DFT results

Within r²SCAN, Ba3AgCdS3F3(106) [No. 115] (remark: may be polar) is found to have a specific surface energy of 0.54 J/m².